| Formula | System | Theory | Remark | Result |
|---|---|---|---|---|
| CH3NC on Ir(111) | - | rev-vdW-DF2 | - | net Bader charge of the adsorbate 0.06 e; adsorption-induced work function shift Δφ for a surface area of 1.03 nm² per adsorbate -1.41 eV; ω_max of the adsorbate (harmonic) 3010 cm-1 |
| BuNH2 adsorbed on Ru(0001), with a quarter layer of O in hcp hollows (2×2) | coverage 0.99 per nm², intact | r2SCAN+rVV10 | - | net Bader charge of the adsorbate 0.16 e; adsorbate-induced work-function shift, Δφ -1.04 eV |
| BOC(CH3)(CHC(CH3)(O)) adsorbed on the Mo(321) surface | - | rev-vdW-DF2 | some starts fell apart, so it may be short-lived | net Bader charge of the adsorbate -1.51 e; adsorption-induced work function shift Δφ for a surface area of 1.11 nm² per adsorbate -0.40 eV; ω_max of the adsorbate (harmonic) 3038 cm-1 |
| NH3 on trimethylsilylated α-cristobalite SiO2(101) (2.4 OSiMe3 and 2.4 OH per nm²) | not dissociated, surface concentration 0.61E14 cm-2 | r2SCAN+rVV10 | one of several forms of this termination | net Bader charge of the adsorbate 0.07 e; shift in the local vacuum level above the surface upon adsorption -0.22 eV |